Simulation summary

compound; space group; method; lattice parameter along the a axis [Å]; unit cell dimension c [Å]
Fe3PtN; R-3m; r2SCAN; 5.439; 6.666